PBEsol gives TiN [Fm-3m] (in uniaxial strain normal to (111), lateral lattice held) (remark: past the first instability in r2SCAN) a true tensile stress (at 12% tensile strain) of 50.9 GPa. r²SCAN gives NiSi2 [Fm-3m] (fluorite-type structure, in tension along [100], other stresses relaxed) a true tensile stress (at 15% tensile strain) of 14.0 GPa, a true tensile stress (at 17.5% tensile strain) of 15.9 GPa, a true tensile stress (at 20% tensile strain) of 17.8 GPa, a true tensile stress (at 22.5% tensile strain) of 19.6 GPa, a true tensile stress (at 25% tensile strain) of 20.9 GPa and a true tensile stress (at 27.5% tensile strain) of 22.1 GPa. RPBE gives ZrC [Fm-3m] (in tension along [100], other stresses relaxed) a true tensile stress (at 1% tensile strain) of 3.76 GPa, a true tensile stress (at 2.5% tensile strain) of 8.69 GPa, a true tensile stress (at 5% tensile strain) of 15.2 GPa and a true tensile stress (at 7.5% tensile strain) of 19.9 GPa. r²SCAN predicts that zirconium nitride (ZrN) [Fm-3m] (under uniaxial tension along [211], all other stress components relaxed) has a true tensile stress (at 15% tensile strain) of 35.1 GPa, a true tensile stress (at 16% tensile strain) of 35.1 GPa, a true tensile stress (at 17.5% tensile strain) of 34.9 GPa and a true tensile stress (at 20% tensile strain) of 32.9 GPa. PBEsol predicts that silicon carbide (SiC) [F-43m] (uniaxial tension along [100] superimposed on a constant hydrostatic pressure of 8 GPa, other stress components relaxed, stress and strain relative to the hydrostatic state) has a true tensile stress (at 1% tensile strain) of 3.33 GPa, a true tensile stress (at 2.5% tensile strain) of 8.53 GPa, a true tensile stress (at 5% tensile strain) of 17.7 GPa, a true tensile stress (at 7.5% tensile strain) of 27.3 GPa, a true tensile stress (at 10% tensile strain) of 37.2 GPa and a true tensile stress (at 12.5% tensile strain) of 47.1 GPa. r²SCAN gives tantalum disilicide (TaSi2) [P6222] (C40-type, [2-1-10] tensile loading, transverse and shear stresses relaxed) a true tensile stress (at 1% tensile strain) of 3.44 GPa, a true tensile stress (at 2.5% tensile strain) of 8.13 GPa, a true tensile stress (at 5% tensile strain) of 14.8 GPa, a true tensile stress (at 7.5% tensile strain) of 20.2 GPa, a true tensile stress (at 10% tensile strain) of 24.3 GPa and a true tensile stress (at 12.5% tensile strain) of 27.2 GPa. PBEsol gives an ordered alloy formed by replacing 1 out of every 16 W atoms with Sb in tungsten (W) [Im-3m] (neutral W15Sb supercell, space group Pm-3m, uniaxial tension along [100], transverse stresses relaxed) a true tensile stress (at 1% tensile strain) of 3.14 GPa, a true tensile stress (at 2.5% tensile strain) of 7.45 GPa, a true tensile stress (at 5% tensile strain) of 13.6 GPa, a true tensile stress (at 7.5% tensile strain) of 18.2 GPa, a true tensile stress (at 10% tensile strain) of 21.4 GPa and a true tensile stress (at 12.5% tensile strain) of 22.6 GPa. RPBE predicts that an ordered alloy formed by replacing 1 out of every 32 Ge atoms with Si in germanium (Ge) [Fd-3m] (I-43m Ge31Si cell, zero net charge, [111] tensile loading, transverse and shear stresses relaxed) has a true tensile stress (at 1% tensile strain) of 1.18 GPa, a true tensile stress (at 2.5% tensile strain) of 2.84 GPa, a true tensile stress (at 5% tensile strain) of 5.23 GPa, a true tensile stress (at 7.5% tensile strain) of 7.31 GPa, a true tensile stress (at 10% tensile strain) of 9.12 GPa and a true tensile stress (at 12.5% tensile strain) of 10.3 GPa.